Calculations on Al substituting for Si in Fe2GeSi in P4/mmm (1 in 8) with r2SCAN (remark: doubtful: the average over energy may be far from the value at the Fermi level itself, and can even change the other way) yield a DOS within ~0.4 eV of EF of 0.219 states/eV per atom.

Calculations on Cu replacing Ti (Cu_Ti) in C15 TiCr2 (1 in 8) with PBEsol yield a DOS within ~0.4 eV of EF of 0.892 states/eV per atom.

Calculations on a neutral Ni vacancy (13-fold site) in Ni5Si2 in Cccm (28-atom cell) with PBEsol (remark: doubtful: it relaxed to a cell whose proportions differ from the given one's by over 8%) yield a DOS within ~0.4 eV of EF of 0.593 states/eV per atom.

With LDA, we obtain for a neutral O monovacancy (V_O) in Ba3SbO6 in R-3 (30-atom cell) a DOS within ~0.4 eV of EF of 0.581 states/eV per atom.

Calculations on a neutral Pd vacancy (site 2 of 4) in Ba2Pd3As3 in Immm (32-atom cell) with GAM yield a DOS within ~0.4 eV of EF of 0.332 states/eV per atom.

With vdW-DF2, we obtain for Hg substituting for Al in Ta3AlC2 in P63/mmc (12.5% Hg) a DOS within ~0.4 eV of EF of 0.282 states/eV per atom.

With WC, we obtain for WMo4Al in P-1 a DOS within ~0.4 eV of EF of 0.592 states/eV per atom.

With PBEsol, we obtain for a neutral Sn monovacancy (V_Sn) (next to 4 Si) in SnSi4C in Cm (36-atom cell) a DOS within ~0.4 eV of EF of 0.224 states/eV per atom.

Calculations on a neutral Hf vacancy in MgHf2C in P63/mmc (32-atom cell) with rev-vdW-DF2 yield a DOS within ~0.4 eV of EF of 0.661 states/eV per atom.

Calculations on a neutral O vacancy (next to 4 Cu) in Cu5ZnO8 in F-43m (28-atom cell) with PBEsol yield a DOS within ~0.4 eV of EF of 0.658 states/eV per atom, a spin polarization P close to the Fermi level of 8.07 %, a total spin magnetic moment of the cell of 7.584 μB and a highest spin moment of any atom of 0.721 μB.

With r²SCAN+rVV10, we obtain for a neutral Xe interstitial defect (Xe_i) in HfZrGe2As2 in P4mm (24-atom cell) a DOS within ~0.4 eV of EF of 0.279 states/eV per atom.

With LDA, we obtain for La2NiGa8 in Cmmm a DOS within ~0.4 eV of EF of 0.399 states/eV per atom.

With PBEsol, we obtain for a neutral O interstitial defect (O_i) in HfTa3C2 in P63/mmc (48-atom cell) a DOS within ~0.4 eV of EF of 0.541 states/eV per atom.

With optPBE-vdW, we obtain for Nb2BGe in P63/mmc a DOS within ~0.4 eV of EF of 0.477 states/eV per atom.

With SG4, we obtain for I substituting for Te (4-fold site) in Sc4GeTe4 in C2/m (1 in 24) a DOS within ~0.4 eV of EF of 0.201 states/eV per atom.

Calculations on NbWS4 in R3m with GFN1-xTB (tight binding) yield a DOS within ~0.4 eV of EF of 0.501 states/eV per atom.

With GFN1-xTB (tight binding), we obtain for a sheet of TiNbMoS6 (remark: doubtful: the average over energy may be far from the value at the Fermi level itself, and can even change the other way) a DOS within ~0.4 eV of EF of 0.846 states/eV per atom.

Calculations on a neutral Sc monovacancy (V_Sc) in Sc3Ru2In3 in P31m (24-atom cell) with HSE12s yield a DOS within ~0.4 eV of EF of 0.540 states/eV per atom.

Calculations on Nb3MoN4 in P-6m2 with r2SCAN yield a DOS within ~0.4 eV of EF of 0.317 states/eV per atom.

Calculations on a neutral Ta monovacancy (V_Ta) in PdTa2Te6 in C2/m (27-atom cell) with r²SCAN+SOC yield a DOS within ~0.4 eV of EF of 0.400 states/eV per atom.

Calculations on a neutral P monovacancy (V_P) (site 6 of 7) in Ta3Nb2Mo2P7 in P3m1 (42-atom cell) with PBEsol yield a DOS within ~0.4 eV of EF of 0.434 states/eV per atom.

Calculations on Sr2CoO2Br2 in I4/mmm with r2SCAN yield a DOS within ~0.4 eV of EF of 0.098 states/eV per atom, a spin polarization P close to the Fermi level of -42.49 % and a highest spin moment of any atom of 2.418 μB.

Calculations on neutral antisite Sn on the Co sublattice (Sn_Co) (10-fold site) in HfCoSn in P-62c (36-atom cell) with HISS yield a DOS within ~0.4 eV of EF of 0.214 states/eV per atom.

With PBEsol, we obtain for Fe replacing Pd (Fe_Pd) in Co3PdNi6 in P21/m (1 in 4) a DOS within ~0.4 eV of EF of 1.173 states/eV per atom, a spin polarization P close to the Fermi level of -65.19 %, a total spin magnetic moment of the cell of 39.67 μB and a highest spin moment of any atom of 2.881 μB.

With PBEsol, we obtain for half-Heusler ErPdBi a DOS within ~0.4 eV of EF of 1.879 states/eV per atom, a spin polarization P close to the Fermi level of -82.47 % and a highest spin moment of any atom of 2.578 μB.

With HSE06, we obtain for Hg substituting for Au (10-fold site) in PdAu6 in P4/mmm (1 in 24) a DOS within ~0.4 eV of EF of 0.229 states/eV per atom.

Calculations on VCoGe in Pnma with OFR2 yield a DOS within ~0.4 eV of EF of 0.853 states/eV per atom.

With optPBE-vdW, we obtain for Ti replacing Mn (Ti_Mn) in CrMnAs in P4/nmm (1 in 8) (remark: doubtful) a DOS within ~0.4 eV of EF of 0.872 states/eV per atom, a spin polarization P close to the Fermi level of -3.63 %, a total spin magnetic moment of the cell of 0.722 μB and a highest spin moment of any atom of 2.790 μB.

Calculations on Sr2LaAl2Ge4 in C2/m with LDA yield a DOS within ~0.4 eV of EF of 0.406 states/eV per atom.

Calculations on a neutral N vacancy (next to 1 Ta and 5 W) in Ta2W3MoN6 in Cm (36-atom cell) with HSE12s yield a DOS within ~0.4 eV of EF of 0.310 states/eV per atom.

Calculations on As substituting for N (site 1 of 6) in Ta3Nb4CN6 in P3m1 (16.7% As) with LAK yield a DOS within ~0.4 eV of EF of 0.263 states/eV per atom.

With LAK, we obtain for Sr replacing La (Sr_La) (site 1 of 2) in CaLa2Ir in R3m (1 in 14) a DOS within ~0.4 eV of EF of 0.895 states/eV per atom.